Within DFT (r2SCAN), a Bi dopant on a Si site in β-silicon nitride (q = -1, Bi displaced from the lattice site on relaxation, similar to a vacancy–interstitial complex) is found to have a distance of the bismuth atom from its nominal lattice position of 1.85 angstrom.